1. (11-20)-oriented V3TiC2P2 surface (P3m1), 4.6 Å thin film: LDA work function φ 4.73 eV
2. AlSc4Y3N8 (P2), point defect Sc_{Y}× (site 3 of 3), 32-atom supercell, referenced to the pure elements: PBEsol defect formation enthalpy ΔHf -0.61 eV
3. (100)-oriented Pd4PtTa2 surface (C2/m), 8.9 Å thin film: SOGGA (remark: doubtful: it includes the strain energy of another functional's geometry) surface energy γ 2.52 J/m^2
4. ordered MoSe0.5Te1.5 (P1), point defect I_{Se} (site 1 of 2), 1 out of 4: r²SCAN+rVV10 lattice parameter a 3.502 Å, unit-cell parameter b 6.060 Å, cell length c 14.48 Å, average nearest-neighbor distance at the 3-coordinate dopant site 2.763 Å, ΔV/V (per-atom volumes) 1.549 %
5. W3TaS5Se3 (P1), point defect Se_{S}× (site 2 of 5), 24 atoms/cell: rev-vdW-DF2 near-Fermi-level density of states (DOS, window half-width ≈ 0.4 eV) 0.235 states/eV per atom
6. Sb2Se2Te (R-3m), point defect Pd_{Sb}, 1 out of 14: r2SCAN (remark: doubtful: the moment doesn't fit the electron count, so bands are partly filled on this k-mesh) cell spin magnetic moment 1.238 μB, max. atomic spin moment ms 0.433 μB
7. Pt2TiZrSi2 (Pmc2_1): v2-sregTM near-Fermi-level density of states (DOS, window half-width ≈ 0.4 eV) 0.364 states/eV per atom
8. MgLaCuGa (F-43m), neutral Ga vacancy, 32-atom cell, from the pure elements: r²SCAN+SOC (remark: doubtful) defect formation enthalpy ΔHf 1.10 eV
9. Al2CuCo (Fm-3m), point defect Ni_{Cu}, 1 out of 8: BEEF-vdW substitution energy E_sub -1.01 eV
10. MnPtF6 (R-3), (10-10) surface, 6.0 Å film: PBEsol (remark: not the ground state) max. atomic spin moment ms 3.782 μB
11. CaPtH4 (Immm), (001) surface, 10.2 Å film: HISS calculated direct gap Eg,dir 2.885 eV
12. MnCaGe2O7 (C2), point defect Ar_{i}×, 33-atom supercell, referenced to the pure elements: r²SCAN+rVV10 (remark: doubtful: the cell, or its vacuum, may be too small for this result) defect formation enthalpy ΔHf 4.43 eV